Computed values

In_Si at a single Shockley stacking fault (1SSF) of type (4,2) on (0001) in silicon carbide (No. 186) (6H polytype, Zhdanov notation read towards the Si face, charge state -1) was studied in PBEsol on r²SCAN geometries (remark: not checked against measurements), where its dopant segregation energy at the site closest to the fault plane, taken from the side of the polar fault with the lower dopant energy, negative values meaning segregation is favored equals 0.019 eV and its dopant segregation energy at the most favorable site near the fault, taken from the side of the polar fault with the lower dopant energy, negative values meaning segregation is favored equals -0.043 eV.

Within PBEsol on r²SCAN geometries, Fe_Cu at the unstable stacking fault along the 1/6[112̄] slip path on (111) in copper (No. 225) (remark: not checked against measurements) is found to have a segregation energy at the site closest to the fault plane (negative = bound) of 0.026 eV.